Computed values

When yttrium-doped HfO2 in the polar Pca2_1 phase, Y on 12.5% of cation sites with compensating V_O on 3.12% of O sites (Hf28Y4O62 SQS supercell, one configuration, matched to the polar phase's (001) plane at 0% biaxial strain, own lowest-energy orientation) is calculated with r2SCAN+rVV10, the average Bader charge per Y atom is 2.25 e, the average Bader charge per Hf atom is 2.72 e and the average Bader charge per O atom is -1.37 e.